DFT results

When the reaction OH* + BuSH → SBu* + H2O (BuSH = butanethiol) on amorphous SiO2 with 4.1 OH per nm² (1.45 nm² cell, gas at 10 Pa) is calculated with transition-state theory on rev-vdW-DF2//r²SCAN+rVV10 (remark: this method missed its lab check on sticking probabilities; one patch of a glass that a learned potential made; the slab has a lower form), the log10 of net reaction events per site per second at 150 °C, disregarding competing reactions is -9.6, the log10 of net reaction events per site per second at 250 °C, disregarding competing reactions is -8.1, the log10 of net reaction events per site per second at 350 °C, disregarding competing reactions is -7.0 and the log10 of net reaction events per site per second at 450 °C, disregarding competing reactions is -6.2.